Simulation summary

ordered In2.5Ga0.5N2As (No. 157) | SevenNet-0 (machine-learned potential) | incompressibility 80 GPa
ordered Zn0.5Cd0.5Bi2O6 (No. 6), under biaxial strain of -1.6% in the (100) plane | GGA-PBE | average volume per atom 14 Å³/atom